TaMoN2 [P-3m1], (10-10) surface, 7.5 Å film by GGA-PBE (remark: doubtful: it includes the strain energy of another functional's geometry) → surface energy 2.07 J m⁻²
BiSbSeTe2 [P2/m] by rev-vdW-DF2 (remark: without LO-TO splitting) → highest-frequency Γ mode without LO–TO splitting 161 cm⁻¹
In3GaTe2Se2(100) slab [#5], t_film = 12.2 Å by GGA-PBEsol (remark: doubtful: the cells may differ in a second way, such as a distortion that only some of them made, so their differences needn't come from the stated change) → electron affinity χ 4.62 eV
SnGe2O6 [#5], Ag-on-Sn substitution, substitution level 1/4 by PET-OMat-S (machine-learned potential) → substitutional energy 7.05 eV
tetragonal tungsten disilicide(110) slab, t_film = 9.1 Å by GGA-PBE → workfunction 4.32 eV [experiment: WSi2 (I4/mmm): work function = 4.7 eV (approximate mid-value of reported values)]
HfNbCN [#160], Zr-on-Hf substitution, 7.69% Zr doping by r²SCAN → lattice parameter a 3.188 Å, cell length c 15.72 Å, average bond length at the dopant site (6 nearest neighbors) 2.287 Å, volume change per atom 0.138 %
Ga4NPAs2 [#82] by GGA-PBEsol → lattice parameter a 5.337 Å, cell length c 10.45 Å
B1 lead selenide, Sn-on-Pb substitution, substitution level 1/16 by HSE → computed largest gap near E_F 0.448 eV, computed HOMO-LUMO gap 0.448 eV [experiment: undoped PbSe (halite, Fm-3m): band gap = 0.26 eV (298 K)]
ZrMoN2(11-20) slab [#187], t_film = 4.5 Å by GGA-PBE → density of states N(E) averaged over approximately E_F ± 0.2 eV 0.627 states/eV per atom
Ga8Te2Se3S3 [#156] by PBE+D3(BJ) → ΔH_f -0.52 eV per atom
PbCa2F6(10-10) slab [#164], t_film = 10.3 Å by PBE0@PBE → E_vac − E_VBM 8.12 eV
Cd5SeTe4 [#8], neutral Te self-interstitial, periodic cell with 30 atoms by GGA-PBEsol → largest displacement of a host atom 1.373 Å